{"formula": "ordered Mg0.5Cd0.5Se", "sg": "P-4m2", "case": "P_Se, 1/16 substitution", "xc": "MACE-MPA-0 (machine-learned potential)", "substitutional energy [eV]": 1.5}
{"formula": "Ti5Nb3CN7", "sg": "Cm", "case": "Zr_Ti (site 3 of 4), 1/10 substitution", "xc": "DFT (r2SCAN)", "substitutional energy [eV]": 0.2}
{"formula": "Ba2CoAgN", "sg": "P4/mmm", "case": "Zn_Co, 1/6 substitution", "xc": "PET-OMat-S (machine-learned potential)", "remark": "doubtful: the cells may differ in a second way, such as a distortion that only some of them made, so their differences needn't come from the stated change", "substitutional energy [eV]": 0.7}
{"formula": "ordered AlP0.25As0.5Sb0.25", "sg": "Amm2", "case": "Te_As, 1/12 substitution", "xc": "DFT (LDA)", "remark": "doubtful", "substitutional energy [eV]": 0.8}
{"formula": "BaB2PbO6", "sg": "R-3", "case": "N substituting for O, 1 in 24", "xc": "hybrid DFT (HSE06)", "substitutional energy [eV]": 4.8}
{"formula": "AgInSbS4", "sg": "Imma", "case": "P_S (next to 1 Ag, 1 In and 2 Sb), 1/16 substitution", "xc": "DFT (LDA)", "substitutional energy [eV]": 1.2}
{"formula": "rhombohedral LaNiO3", "case": "Li_Ni, 1/8 substitution", "xc": "r2SCAN+rVV10", "remark": "doubtful: it includes the strain energy of another functional's geometry", "substitutional energy [eV]": -2.3}
{"formula": "Ti6Cr2C3N5", "sg": "P1", "case": "F_N (site 4 of 5), 1/10 substitution", "xc": "DFT (r2SCAN)", "remark": "doubtful: the cell isn't fully relaxed", "substitutional energy [eV]": -0.6}